TmYO2CN2 (P3m1) | r2SCAN | conduction-band effective mass: 0.75 m_e
Pb2NaCsCl6 (R3) | r2SCAN+rVV10 | conduction-band effective mass: 0.94 m_e
Al2BaSe2S2 (Cccm) | r2SCAN+rVV10 | conduction-band effective mass: 0.64 m_e
orthorhombic GaLuO3 | r2SCAN | conduction-band effective mass: 0.41 m_e